Simulation summary

* N dangling bond backed by two Si, with the N replaced by Se, near the interface of Si3N4 on polar GaN, GaN(0001)/a-Si3N4, Ga face, interface 1, distance 5.4 Å into a-Si3N4: HISS (remark: one site in one model; the defect moves or rebonds away from this site; the same calculation in HSE06 missed its lab check) E_t − E_v (+2/0), GaN 1.87 eV
* Ga vacancy near the interface of SiO2 on the polar faces of GaN, in GaN, 5.9 Å from interface 1 (GaN (0001), Ga face, against SiO2), 4 N neighbours: r2SCAN (remark: one site in one model; a metastable level in HSE06; the defect moves or rebonds away from this site; a broken-symmetry spin state; the same calculation in HSE06 missed its lab check) E_t − E_v (+2/+1), GaN 0.02 eV